[r2SCAN + spin-orbit coupling] tetragonal magnesium mercury cadmium selenide (MgHg2Cd2Se5) (I-4m2), CB electrons (remark: The undoped crystal's own electrons and holes change the coefficient by 10 μV/K or more up to 10¹⁸ per cm³ at 900 K, and the second set's often at heavier doping and lower temperature too. Those values hang on the gap, and on giving electrons and holes the same relaxation time. r2SCAN usually makes a gap too narrow. HSE06 gives these bands a gap of 0.86 eV): max. power factor/τ (T = 300 K) = 1.0 ×10¹⁰ W/(m K² s), max. power factor/τ (T = 600 K) = 2.8 ×10¹⁰ W/(m K² s), max. power factor/τ (T = 900 K) = 5.0 ×10¹⁰ W/(m K² s)
[r2SCAN + spin-orbit coupling] monoclinic sodium copper oxide (NaCuO2) (C2/m), positive charge carriers (holes) (remark: The undoped crystal's own electrons and holes change the coefficient by 10 μV/K or more up to 10¹⁸ per cm³ at 600 K and up to 10¹⁹ at 900 K, and the second set's often at heavier doping and lower temperature too. Those values, of which some even have their sign reversed, hang on the gap, and on giving electrons and holes the same relaxation time. r2SCAN usually makes a gap too narrow. HSE06 gives these bands a gap of 2.52 eV): max. power factor/τ (T = 300 K) = 41 ×10¹⁰ W/(m K² s), max. power factor/τ (T = 600 K) = 61 ×10¹⁰ W/(m K² s), max. power factor/τ (T = 900 K) = 69 ×10¹⁰ W/(m K² s)
[r2SCAN + spin-orbit coupling] orthorhombic strontium gallium oxide (SrGa4O7) (Pmn2_1), CB electrons: max. power factor/τ (T = 300 K) = 2.5 ×10¹⁰ W/(m K² s), max. power factor/τ (T = 600 K) = 6.9 ×10¹⁰ W/(m K² s), max. power factor/τ (T = 900 K) = 13 ×10¹⁰ W/(m K² s)
[HSE06 + spin-orbit coupling] Rb3Au7 (Cmmm), electrons: max. power factor/τ (T = 300 K) = 0.048 ×10¹⁰ W/(m K² s), max. power factor/τ (T = 600 K) = 0.12 ×10¹⁰ W/(m K² s), max. power factor/τ (T = 900 K) = 0.052 ×10¹⁰ W/(m K² s)